Computed values

| compound | space group | theory | result |
|---|---|---|---|
| Ag2Mg3La | P6/mmm | DFT (r2SCAN) | interband ε2 (3 eV) 8.3; interband ε2 (5 eV) 3.9 |
| Ag2PtBa4 | C2/m | DFT (r2SCAN) | interband ε2 (0.5 eV) 35; interband ε2 (0.75 eV) 29; interband ε2 (1 eV) 27; interband ε2 (1.25 eV) 16; interband ε2 (1.5 eV) 15; interband ε2 (2 eV) 11 |
| CaY2Se3 | P-3m1 | DFT (r2SCAN) | interband ε2 (3 eV) 0.82; interband ε2 (5 eV) 6.8 |
| Zn3Ir2Zr3 | P-62m | DFT (r2SCAN) | interband ε2 (3 eV) 14; interband ε2 (5 eV) 8.0 |
| Hf2Cd | I4/mmm | DFT (r2SCAN) | interband ε2 (0.5 eV) 42; interband ε2 (0.75 eV) 42; interband ε2 (1 eV) 35; interband ε2 (1.25 eV) 26; interband ε2 (1.5 eV) 28; interband ε2 (2 eV) 25 |
| GaZnCu3 | Cmcm | DFT (r2SCAN) | interband ε2 (0.5 eV) 57; interband ε2 (0.75 eV) 31; interband ε2 (1 eV) 23; interband ε2 (1.25 eV) 14; interband ε2 (1.5 eV) 10; interband ε2 (2 eV) 6.3 |
| InRh5Nb4 | P4/mmm | DFT (r2SCAN) | interband ε2 (3 eV) 18; interband ε2 (5 eV) 14 |
| GaAu3Ba2Ge4 | P-4m2 | DFT (r2SCAN) | interband ε2 (3 eV) 13; interband ε2 (5 eV) 6.5 |
| CaAuInGa | C2/m | DFT (r2SCAN) | interband ε2 (0.5 eV) 37; interband ε2 (0.75 eV) 39; interband ε2 (1 eV) 32; interband ε2 (1.25 eV) 29; interband ε2 (1.5 eV) 27; interband ε2 (2 eV) 20 |
| hcp lead | - | DFT (r2SCAN) | interband ε2 (0.5 eV) 49; interband ε2 (0.75 eV) 29; interband ε2 (1 eV) 23; interband ε2 (1.25 eV) 20; interband ε2 (1.5 eV) 19; interband ε2 (2 eV) 25 |
| RuHfSi2 | Immm | DFT (r2SCAN) | interband ε2 (3 eV) 14; interband ε2 (5 eV) 12 |
| Nb4GaGe | P4/mcc | DFT (r2SCAN) | interband ε2 (0.5 eV) 52; interband ε2 (0.75 eV) 46; interband ε2 (1 eV) 34; interband ε2 (1.25 eV) 33; interband ε2 (1.5 eV) 31; interband ε2 (2 eV) 24 |
| ScNiPt2 | P4/mmm | DFT (r2SCAN) | interband ε2 (3 eV) 23; interband ε2 (5 eV) 7.6 |
| Ag12GaAl6 | R-3 | DFT (r2SCAN) | interband ε2 (0.5 eV) 144; interband ε2 (0.75 eV) 63; interband ε2 (1 eV) 38; interband ε2 (1.25 eV) 28; interband ε2 (1.5 eV) 23; interband ε2 (2 eV) 17 |
| CaNi5 | P6/mmm | DFT (r2SCAN) | interband ε2 (3 eV) 11; interband ε2 (5 eV) 5.1 |
| Mg5Rh2AgIn2 | P4/mbm | DFT (r2SCAN) | interband ε2 (0.5 eV) 83; interband ε2 (0.75 eV) 63; interband ε2 (1 eV) 56; interband ε2 (1.25 eV) 33; interband ε2 (1.5 eV) 23; interband ε2 (2 eV) 18 |
| α-zirconium | - | DFT (r2SCAN) | interband ε2 (3 eV) 16; interband ε2 (5 eV) 8.2 |
| Al4RuSc5 | P4/mmm | DFT (r2SCAN) | interband ε2 (0.5 eV) 15; interband ε2 (0.75 eV) 13; interband ε2 (1 eV) 20; interband ε2 (1.25 eV) 25; interband ε2 (1.5 eV) 29; interband ε2 (2 eV) 29 |
| Pd6Si2B | P-62m | DFT (r2SCAN) | interband ε2 (0.5 eV) 44; interband ε2 (0.75 eV) 16; interband ε2 (1 eV) 8.8; interband ε2 (1.25 eV) 10; interband ε2 (1.5 eV) 12; interband ε2 (2 eV) 15 |
| TiHfC | P3m1 | DFT (r2SCAN) | interband ε2 (3 eV) 14; interband ε2 (5 eV) 11 |
| C14 zirconium dialuminide | - | DFT (r2SCAN) | interband ε2 (3 eV) 19; interband ε2 (5 eV) 12 |
| Y8GeSe4S3 | R-3m | DFT (r2SCAN) | interband ε2 (0.5 eV) 43; interband ε2 (0.75 eV) 15; interband ε2 (1 eV) 20; interband ε2 (1.25 eV) 9.4; interband ε2 (1.5 eV) 6.0; interband ε2 (2 eV) 3.4 |
| AmN | Fm-3m | DFT (r2SCAN) | interband ε2 (0.5 eV) 9.8; interband ε2 (0.75 eV) 7.2; interband ε2 (1 eV) 11; interband ε2 (1.25 eV) 9.2; interband ε2 (1.5 eV) 6.3; interband ε2 (2 eV) 3.7 |
| Os3U | Pm-3m | DFT (r2SCAN) | interband ε2 (3 eV) 46; interband ε2 (5 eV) 12 |